{"compound": "HfO2 on InGa3Zn2O8 (both amorphous)", "system": "Ga vacancy with added 3 H (charge +3; spin moment 1 μB; 2.4 Å into the amorphous InGa3Zn2O8 from the interface; nearest its centre are In at 1.2 Å, O at 1.4 Å and H at 2.0 Å) in a stack", "method": "PBEsol on HSE06 geometries", "remark": "atoms' shifts narrowly missed their lab check; one small model of the interface; includes a wider rearrangement of the stack; an unsure alignment; atoms move off their sites", "defect-induced initial-state In 3d core-level shift for one atom 1.2 Å from the defect center [eV]": 0.64, "defect-induced initial-state O 1s core-level shift for one atom 1.4 Å from the defect center [eV]": 0.70, "defect-induced initial-state O 1s core-level shift for one atom 2.1 Å from the defect center [eV]": 0.70, "defect-induced initial-state O 1s binding-energy shift for one atom 2.6 Å from the defect center (lower-valued of 2 site types at that distance) [eV]": -0.31, "defect-induced chemical shift of the oxygen 1s binding energy (initial state, one atom, higher-valued of 2 environments at 2.6 Å from the defect centre) [eV]": 1.78, "defect-induced initial-state O 1s core-level shift for one atom 2.9 Å from the defect center [eV]": 3.19}
{"compound": "SiO2 on InGaZnO4 (both amorphous, model 2)", "system": "interstitial H (charge +1; 0.6 Å into the amorphous InGaZnO4 from the interface; nearest its centre are H at 0.0 Å, O at 1.0 Å and O at 2.1 Å) in a stack", "method": "PBEsol on HSE06 geometries", "remark": "atoms' shifts narrowly missed their lab check; one small model of the interface; atoms move off their sites", "defect-induced initial-state In 3d core-level shift for one atom 2.7 Å from the defect center [eV]": 0.17, "defect-induced initial-state O 1s core-level shift for one atom 2.7 Å from the defect center [eV]": 0.17, "defect-induced initial-state Si 2p core-level shift for one atom 2.8 Å from the defect center [eV]": 0.39, "defect-induced initial-state Zn 2p core-level shift for one atom 2.9 Å from the defect center [eV]": 0.21, "defect-induced initial-state O 1s core-level shift for one atom 3.0 Å from the defect center [eV]": 0.36, "defect-induced initial-state O 1s core-level shift for one atom 3.3 Å from the defect center [eV]": 0.22}